Calculated properties

the reaction O2* → 2 O* on Ru(10-15) precovered with 1.2 dmbd per nm², 1.69 nm² cell, dmbd: 2,3-dimethylbutadiene | r²SCAN+rVV10//rev-vdW-DF2 (remark: the same calculation in rev-vdW-DF2 missed its lab check on clean surfaces' barriers; any barrier to entering the layer is left out) | transition-state energy relative to the gas-phase reactant -2.82 eV
reaction MoH2Cp2* → MoH2(cyclo[CCHCHCHCH])(Cp)* + H* on Mo(321) precovered with 10.8 NH per nm², A = 1.67 nm² | RPBE//rev-vdW-DF2 | transition-state energy relative to the gas-phase reactant 3.19 eV